Calculated properties

Task: estimate the MS2 result for cubic perovskite PbSnO3 (at 9 GPa) (remark: doubtful).
Answer: hole mass (harmonic mean over directions) 1.380 m_e

Task: estimate the PBE result for H8 Li2 Ti1 Zn1 in P-1, no. 2 (+3% uniaxial strain along [001]).
Answer: hole mass (harmonic mean over directions) 1.190 m_e

Q: What does PBEsol give for La1 Nb1 O8 Si2 in I-4m2, no. 119 (on the lattice of YSi2NbO8)?
A: The hole mass (harmonic mean over directions) is 1.093 m_e.

Q: What does PBE give for B2 Ca1 O6 Sn1 in R-3, no. 148 (-0.5% biaxial strain in the (10-10) plane) (remark: doubtful)?
A: The hole mass (harmonic mean over directions) is 2.598 m_e.

Task: estimate the PBEsol result for Hf1 O6 Pb2 Ti1 in P4/mmm, no. 123.
Answer: hole mass (harmonic mean over directions) 0.430 m_e

Task: estimate the mBJ result for anatase TiO2 in I41/amd (-1.6% biaxial strain in the (100) plane).
Answer: hole mass (harmonic mean over directions) 1.817 m_e
Measurements on unstrained TiO2 (anatase, I41/amd) find a hole mass of 0.8 m_e.

Task: estimate the vdW-DF2 result for Ag1 Na1 Nb2 O6 in R3, no. 146 (remark: doubtful).
Answer: hole mass (harmonic mean over directions) 2.038 m_e

Task: estimate the rSCAN result for Ba1 O3 P1 in P21/c, no. 14 (+3% uniaxial strain along [100], other dimensions held).
Answer: hole mass (harmonic mean over directions) 3.177 m_e